Calculations on tetragonal La4Ni3O10 with PBEsol (remark: doubtful) yield a maximum spin magnetic moment on a single atom of 0.110 μ_B. With PBEsol, we obtain for Mo4GaSe4S4 in Cm (uniaxially strained by -0.75% along [001]) a maximum spin magnetic moment on a single atom of 0.140 μ_B, a strain energy Es of 0.328 meV per atom and a uniaxial stress (tension positive) of -0.951 GPa.